Relaxed structures from a DFT study of the gas-phase protolysis Nb(N(CH3)2)5 + H2O2 → Nb(N(CH3)2)4(OOH) + HN(CH3)2

They can include metastable forms and fragments. Learned potentials proposed many of the starting structures.

A free molecule (8 C, 25 H, 4 N, 1 Nb and 2 O atoms, singlet), relaxed in ωB97X-D3(BJ):
40
pbc="F F F"
Nb 0.031 -0.315 0.321
C 2.366 -0.876 -1.481
H 3.409 -0.547 -1.306
H 1.828 -0.039 -1.949
H 2.404 -1.711 -2.208
N 1.727 -1.284 -0.239
C 2.47 -2.368 0.373
H 1.972 -2.703 1.29
H 2.558 -3.23 -0.317
H 3.503 -2.052 0.626
C -3.086 0.281 0.538
H -3.752 -0.404 1.105
H -3.05 -0.069 -0.502
H -3.58 1.275 0.553
N -1.754 0.338 1.102
C -1.794 0.726 2.501
H -0.776 0.821 2.91
H -2.304 1.7 2.637
H -2.332 -0.016 3.125
C 0.249 2.702 0.775
H -0.833 2.578 0.647
H 0.619 3.403 0.001
H 0.432 3.173 1.759
N 0.929 1.419 0.673
C 2.365 1.595 0.859
H 2.881 0.628 0.824
H 2.788 2.253 0.076
H 2.576 2.067 1.837
C -1.062 0.857 -2.213
H -2.129 0.869 -2.509
H -0.88 1.743 -1.588
H -0.458 0.96 -3.135
N -0.721 -0.358 -1.499
C -0.969 -1.564 -2.258
H -2.046 -1.689 -2.484
H -0.427 -1.544 -3.222
H -0.631 -2.445 -1.694
O 0.049 -1.66 1.81
O -0.853 -2.39 0.955
H -1.719 -2.122 1.308

The products' complex (10 C, 32 H, 5 N, 1 Nb and 2 O atoms, singlet), relaxed in ωB97X-D3(BJ):
50
pbc="F F F"
Nb 0.674 0.11 -0.17
C 2.961 2.182 -0.018
H 3.532 1.247 -0.026
H 3.255 2.783 -0.9
H 3.252 2.758 0.881
N 1.529 1.916 -0.013
C 0.808 3.175 0.087
H -0.276 3.016 0.063
H 1.059 3.713 1.021
H 1.078 3.845 -0.754
C 2.834 -0.278 -2.259
H 2.122 0.415 -2.728
H 2.941 -1.16 -2.922
H 3.821 0.226 -2.23
N 2.393 -0.668 -0.932
C 3.361 -1.554 -0.32
H 3.54 -2.444 -0.955
H 4.343 -1.055 -0.184
H 3.003 -1.894 0.66
C -2.309 1.178 0.307
H -2.45 2.276 0.204
H -3.13 0.831 0.971
H -2.46 0.722 -0.68
N -1.004 0.837 0.832
C -0.851 1.315 2.193
H 0.137 1.042 2.594
H -0.952 2.417 2.263
H -1.616 0.889 2.878
C -3.29 -2.32 1.13
H -4.197 -1.961 1.653
H -3.335 -3.42 1.081
H -3.301 -1.93 0.101
N -2.057 -1.908 1.791
C -1.957 -2.335 3.183
H -1.017 -1.956 3.611
H -2.803 -1.977 3.801
H -1.937 -3.435 3.232
C -0.61 1.158 -2.662
H -0.073 1.141 -3.631
H -0.315 2.073 -2.129
H -1.692 1.231 -2.884
N -0.31 -0.023 -1.875
C -0.711 -1.25 -2.528
H -1.809 -1.295 -2.669
H -0.398 -2.12 -1.935
H -0.245 -1.334 -3.528
O 0.173 -2.014 0.427
H -0.718 -2.09 0.942
O 0.948 -1.172 1.306
H -1.944 -0.9 1.72

The reactants' complex (10 C, 32 H, 5 N, 1 Nb and 2 O atoms, singlet), relaxed in ωB97X-D3(BJ):
50
pbc="F F F"
Nb 0.066 -0.028 -0.06
C -1.146 2.183 1.927
H -1.489 3.041 1.313
H -1.724 2.218 2.871
H -0.09 2.339 2.176
N -1.334 0.91 1.236
C -2.763 0.623 1.167
H -3.203 0.454 2.17
H -2.954 -0.261 0.546
H -3.318 1.473 0.721
C 2.817 -0.688 -1.227
H 2.718 0.388 -1.419
H 3.053 -1.189 -2.187
H 3.686 -0.843 -0.559
N 1.592 -1.232 -0.657
C 1.766 -2.652 -0.419
H 1.961 -3.202 -1.36
H 2.63 -2.843 0.249
H 0.87 -3.082 0.045
C -1.392 -2.411 -1.144
H -1.079 -3.473 -1.1
H -0.877 -1.955 -2
H -2.48 -2.4 -1.357
N -1.094 -1.707 0.093
C -1.659 -2.418 1.217
H -1.152 -3.393 1.397
H -1.612 -1.826 2.141
H -2.726 -2.659 1.045
C -0.009 0.324 -3.083
H 0.762 -0.449 -2.977
H 0.438 1.197 -3.597
H -0.809 -0.07 -3.738
N -0.541 0.703 -1.785
C -1.589 1.701 -1.919
H -1.222 2.583 -2.479
H -2.457 1.295 -2.473
H -1.936 2.04 -0.936
C 2.553 1.253 1.338
H 3.463 1.666 0.86
H 2.739 0.203 1.588
H 2.401 1.805 2.287
N 1.412 1.382 0.454
C 1.298 2.744 -0.038
H 1.297 3.482 0.788
H 0.374 2.89 -0.612
H 2.152 2.995 -0.698
O -0.026 -0.397 3.22
H -0.671 0.104 2.626
O 0.783 -0.942 2.178
H 0.524 -1.876 2.172
